Calculated properties

Compound, Method, Result
NC–Si–Si–NH₂ surface dimer under −2% strain, PBE, strain and steric energy penalty -0.05 eV per dimer; ionization potential (IP) 5.76 eV
H2N–Si–S–Si–Br dimers, PBE, strain and steric energy penalty 0.86 eV per dimer; ionization potential (IP) 5.35 eV
H2N–Si–O–Si(O)–OH dimers at −1% strain, PBE, strain and steric energy penalty 0.38 eV per dimer; ionization potential (IP) 4.00 eV
+1.5% strained surface of H₃CO–Si–O–Si(CH₂)–OH dimers, PBE, strain and steric energy penalty 0.85 eV per dimer; ionization potential (IP) 3.44 eV
Cl–Si–Si–Cl dimers, PBE, strain and steric energy penalty 0.13 eV per dimer; ionization potential (IP) 5.67 eV
HS–Si(μ-CH₂)Si–F dimer unit, PBE, strain and steric energy penalty 0.53 eV per dimer; ionization potential (IP) 4.71 eV
F–Si(O)–Si–Br dimer structure, PBE, strain and steric energy penalty 0.96 eV per dimer; ionization potential (IP) 5.96 eV
NC-Si-Si(NH)-CH₃ dimer structure, PBE, strain and steric energy penalty 1.12 eV per dimer; ionization potential (IP) 5.60 eV
Br–Si–O–Si–H dimers, PBE, strain and steric energy penalty 0.18 eV per dimer; ionization potential (IP) 5.31 eV
dimer-reconstructed surface with H₃CO–Si(O)(O)–Si–Cl units, PBE, strain and steric energy penalty 0.73 eV per dimer; ionization potential (IP) 4.54 eV
oxygen-bridged dimer H₂N–Si(NH)–O–Si–H on a surface strained by +1.5%, PBE, strain and steric energy penalty 0.70 eV per dimer
+1% strained surface of H₂N–Si–O–Si(O)(O)–CCH dimers, PBE, strain and steric energy penalty 0.43 eV per dimer; ionization potential (IP) 3.66 eV
F–Si–O–Si(O)–NH₂ dimer under −1% strain, PBE, strain and steric energy penalty 0.39 eV per dimer; ionization potential (IP) 4.79 eV
H3CO–Si–O–Si–SH dimers at +1.5% strain, PBE, strain and steric energy penalty -0.03 eV per dimer
H3CO–Si(NH)(O)–S–Si–H dimers at +1.1% strain, PBE, strain and steric energy penalty 0.97 eV per dimer; ionization potential (IP) 3.95 eV
H2N–Si–O–Si–SH dimers, PBE, strain and steric energy penalty 0.10 eV per dimer
Cl–Si–CH2–Si–F dimers at +1.2% strain, PBE, strain and steric energy penalty 0.48 eV per dimer; ionization potential (IP) 5.26 eV
+1%-strained F–Si(O)–NH–Si–CH₃ dimer configuration, PBE, strain and steric energy penalty 0.63 eV per dimer
surface of H₂P–Si–Si(O)–Br dimers strained by +2%, PBE, strain and steric energy penalty 0.77 eV per dimer; ionization potential (IP) 5.18 eV
H2P–Si–NH–Si–OCH3 dimers at +1.5% strain, PBE, strain and steric energy penalty 0.40 eV per dimer; ionization potential (IP) 4.11 eV
HO–Si(O)(O)–Si–NH2 dimers at +0.5% strain, PBE, strain and steric energy penalty 0.50 eV per dimer
H–Si(NH)–O–Si–H dimer structure strained to +0.5%, PBE, strain and steric energy penalty 0.99 eV per dimer; ionization potential (IP) 4.60 eV